Simulation summary

| Compound | Symmetry | Method | Result |
|---|---|---|---|
| monoclinic Cs2 Pa2 Pu1 Te6 | C2/m, no. 12 | r2SCAN+rVV10 | average Bader charge of Cs 0.78 e; average Bader charge of Pa 1.89 e; average Bader charge of Pu 1.50 e; average Bader charge of Te -1.14 e |
| tetragonal Al8 Cr4 Tm1 | I4/mmm, no. 139 | r2SCAN meta-GGA | average Bader charge of Tm 1.52 e; average Bader charge of Cr -0.56 e; average Bader charge of Al 0.09 e |
| Rh2SnSi | Pmmn | r2SCAN meta-GGA | average Bader charge of Rh -0.85 e; average Bader charge of Sn 0.65 e; average Bader charge of Si 1.04 e |
| tetragonal Ir1 Pd1 Y2 | P4/mmm, no. 123 | r2SCAN meta-GGA | average Bader charge of Y 1.68 e; average Bader charge of Ir -1.90 e; average Bader charge of Pd -1.45 e |
| tetragonal Ga9 Sc2 Zr1 | P4/mmm, no. 123 | r2SCAN meta-GGA | average Bader charge of Sc 1.40 e; average Bader charge of Zr 1.29 e; average Bader charge of Ga -0.45 e |
| NiSe3O9 | Cc | r2SCAN+U | average Bader charge of Ni 1.46 e; average Bader charge of Se 2.64 e; average Bader charge of O -1.04 e |
| TiTa2Ru | I4/mmm | r2SCAN meta-GGA | average Bader charge of Ti 1.26 e; average Bader charge of Ta 0.06 e; average Bader charge of Ru -1.38 e |
| monoclinic Ca3 Cl8 Cs2 | C2/m, no. 12 | r2SCAN+rVV10 | average Bader charge of Cs 0.88 e; average Bader charge of Ca 1.60 e; average Bader charge of Cl -0.82 e |
| hexagonal Co1 Ga1 V1 | P-62m, no. 189 | r2SCAN meta-GGA | average Bader charge of V 0.94 e; average Bader charge of Co -0.73 e; average Bader charge of Ga -0.21 e |
| rhombohedral S8 Sc3 Tl3 U1 | R-3m, no. 166 | r2SCAN+rVV10 | average Bader charge of Tl 0.64 e; average Bader charge of Sc 1.87 e; average Bader charge of U 2.10 e; average Bader charge of S -1.20 e |
| orthorhombic Fe1 Pt1 Rh2 | Pmm2, no. 25 | r2SCAN meta-GGA | average Bader charge of Fe 0.77 e; average Bader charge of Rh -0.10 e; average Bader charge of Pt -0.56 e |
| tetragonal Au1 In4 Pd15 | P4/mmm, no. 123 | r2SCAN meta-GGA | average Bader charge of Pd -0.22 e; average Bader charge of Au -0.16 e; average Bader charge of In 0.85 e |
| tetragonal Al4 Co1 Ni3 | P4/mmm, no. 123 | r2SCAN meta-GGA | average Bader charge of Co -2.12 e; average Bader charge of Ni -1.84 e; average Bader charge of Al 1.91 e |
| cubic Al3 As4 Ga1 | P-43m, no. 215 | r2SCAN meta-GGA | average Bader charge of Ga 0.78 e; average Bader charge of Al 2.08 e; average Bader charge of As -1.75 e |
| orthorhombic Au5 Ca6 Pd1 | Cmmm, no. 65 | r2SCAN meta-GGA | average Bader charge of Ca 1.38 e; average Bader charge of Pd -1.32 e; average Bader charge of Au -1.39 e |
| tetragonal O7 Sr3 Ta2 | I4/mmm, no. 139 | r2SCAN meta-GGA | average Bader charge of Sr 1.59 e; average Bader charge of Ta 2.59 e; average Bader charge of O -1.42 e |